{"formula": "AsCuPdSbSr", "sg": "P4/nmm", "xc": "PET-OMat-S (machine-learned potential)", "softest optical mode frequency at q = 0 (negative if unstable) [cm^-1]": 40.83}
{"formula": "In2GaP2Sb", "sg": "I-4m2", "case": "(100) surface, 6.3 Å film", "xc": "HSE06", "conduction band minimum below the vacuum level [eV]": 4.52}
{"formula": "CePd2Si2", "case": "(100) film, roughly 8 angstroms thick", "xc": "PBEsol", "unit-cell edge length a [Å]": 4.133, "b-axis lattice constant [Å]": 9.986, "mean NN distance [Å]": 2.516, "separation of the outermost nuclei along the surface normal [Å]": 6.356}
{"formula": "AgBGeO4", "sg": "I-4", "case": "(100) facet, d_slab = 9.7 Å", "xc": "LAK", "conduction band minimum below the vacuum level [eV]": 3.46}